Task: estimate the r2SCAN+rVV10 result for the etch step (*Si)(*SiH)2Si(OH) + H2O(g) → (*Si)(*SiH)Si(OH)2 + *SiH2 (H2O breaking the Si-Si chain bond) on H-covered Si(110) with one adatom bound to each topmost Si (simulation cell of 1.25 nm²).
Answer: out-of-plane dipole change per cell at the transition state (relative to the surface before reaction, positive outwards) 0.18 e Å, partial atomic charge (Hirshfeld) of the reacting O in the transition structure -0.25 e, partial atomic charge (Hirshfeld) of the reacting H in the transition structure 0.02 e and change in outward dipole moment per cell from the initial surface to the adsorbed products 0.02 e Å

Task: estimate the r2SCAN+rVV10 result for the etch step (*O)SiF3 + SF4(g) → *OSF3 + SiF4(g) (SF4 breaking the last Si-O back bond; once the site has reacted with 2 HF) on α-cristobalite SiO2(101) with 4.9 single silanols per nm² (1.63 nm² cell).
Answer: Δμ per cell along the outward normal (final minus initial surface, any gaseous product removed) -0.06 e Å